An antimony dopant on an yttrium site (Sb(Y)) in C-type Y₂O₃ (on the Y site with 6 O neighbours at a mean 2.28 Å, net spin 0 μB at charge +2 and 1 μB at charge +1) was studied in DD-r²SCAN (remark: one charge is never the lowest (negative U); the host also self-traps holes; such values missed their lab check), where its PL FWHM (0 K, hole capture, initial charge +1) equals 0.73 eV.
the aqueous equilibrium [Mo(OH)4(H2O)2] + C3H4O4 ⇌ [MoO(C3H2O4)(H2O)3] + 2 H2O (ligand, in any protonation state: malonate) was studied in r²SCAN-D4/SMD//B3LYP-D4 with no outer waters (remark: not checked against measurements, and ωB97M-V/SMD's mean absolute error on binding constants is 9.3 log units), where its log Keq at 25 °C equals 5.1.